Computed values

bare Ru(0001) versus methylated amorphous SiO2 (a model of SiOCH), with 2.8 Si-CH3 and 1.4 OH per nm², initial uptake of tricarbonyl(2,3-dimethylbutadiene)ruthenium after the inhibitor acetic acid (100 Pa; a layer with a one-molecule gap in each cell wherever it stays, which leaves SiOCH with none), precursor at 10 Pa / transition-state theory on optB88-vdW//r²SCAN+rVV10 (no better than guessing on published processes) (remark: r2SCAN+rVV10 missed its lab check on sticking probabilities; first steps on ideal surfaces, not a film's selectivity; one patch of a glass that a learned potential made; the limits are for a further step that takes 1 s or no time; the slab may have a lower form; this approach missed its lab check on selectivity; uptake on Ru(0001) is rough; uptake on SiOCH may be too low) / lower bound on log10 of the ratio of uptake rates, Ru(0001) to SiOCH, at 250 °C -12.4 / lower bound on log10 of the ratio of uptake rates, Ru(0001) to SiOCH, at 350 °C -10.4 / upper limit of the common logarithm of the uptake rate on Ru(0001) divided by that on SiOCH, 250 °C -10.5 / upper limit of the common logarithm of the uptake rate on Ru(0001) divided by that on SiOCH, 350 °C -7.9